DFT results

crystal	symmetry	system	method	remark	result
CaMg3H8	Immm, no. 71	Ga-on-Mg substitution (site 1 of 2), 1 in every 6 substituted	PBEsol	doubtful: it relaxed to a cell whose proportions differ from the given one's by over 8%	energy of substitution 2.1 eV
alpha-LiBi	-	(110) surface plane, 11.8 Å thin film	LDA	doubtful: it includes the strain energy of another functional's geometry	γ_surf 0.5 J m-2
MgZr2TiBi2	Immm, no. 71	(100) surface plane, 8.3 Å thin film	PBE	-	work function φ 3.8 eV
SnSi3	R3m, no. 160	Al-on-Sn substitution, 1 in every 7 substituted	PBEsol	-	energy of substitution 0.1 eV